DFT results

Formula  Method  Elastic constant (C11) [GPa]  Elastic constant (C12) [GPa]  Elastic constant (C13) [GPa]  Elastic constant (C33) [GPa]  Elastic constant (C44) [GPa]  Elastic constant (C66) [GPa]
melilite Sr2CoGe2O7  r²SCAN+U and HSE06  132  74.5  54.1  139  30.5  44.1